We ran RPBE//PBE0-D3(BJ) on the gas-phase reaction CH3CH(CH3)CHC(CH3)CH3 → Hdmpd + H2 (Hdmpd: 2,4-dimethyl-1,3-pentadiene) (remark: not checked against measurements) and found that its reaction enthalpy ΔrH at T = 298 K is 94.2 kJ/mol.
We ran RPBE//rev-vdW-DF2 on the ZnI2/Mo(110) adsorption system (remark: the same calculation in rev-vdW-DF2 missed its lab check on binding energies; a bond is so stretched that an adsorbate may be little more than its pieces; some starts fell apart, so it may be short-lived) and found that its ΔG of adsorption at 200 °C and a pressure of 10 Pa, harmonic adsorbate model is -1.06 eV, its ΔG of adsorption at 300 °C and a pressure of 10 Pa, harmonic adsorbate model is -0.82 eV and its ΔG of adsorption at 400 °C and a pressure of 10 Pa, harmonic adsorbate model is -0.57 eV.
When ZB AlN containing 8.33% gallium (cation basis) (zero external stress, random alloy modelled by one Al44Ga4N48 SQS) is calculated with DFT (LDA) (remark: not checked against measurements), the ΔE relative to wurtzite is 39.9 meV per formula unit.
We ran rev-vdW-DF2 on the reaction cyclo[CCCHCHCH]* → CHCHCHCC* on Al-terminated RuAl(100) precovered with 5.6 Cl per nm² (1.07 nm² cell) (remark: this method missed its lab check on clean surfaces' barriers; the search may have missed a lower arrangement of the layer) and found that its TS energy shift, covered minus clean surface, gas-referenced is 0.38 eV.